DFT results

When a neutral Ni vacancy (site 4 of 4) in Ni9CuSi2 (space group P4/mmm) (48-atom cell) is calculated with PBEsol, the electronic density of states near the Fermi level (within about 0.4 eV) is 1.076 states/eV per atom, the spin polarization near E<sub>F</sub> is -19.47 %, the total spin moment per cell is 6.898 Bohr magnetons and the largest on-site spin moment is 0.368 Bohr magnetons.

When a sodium-for-strontium substitution in Ba<sub>2</sub>SrTaO<sub>6</sub> (space group P2<sub>1</sub>/c) (sublattice concentration 1/4) is calculated with PBEsol, the electronic density of states near the Fermi level (within about 0.4 eV) is 1.002 states/eV per atom.